FePd6In (P4/mmm) by r2SCAN meta-GGA -> d ln μ/d ln V of the magnetic moment μ 0.24, K 171 GPa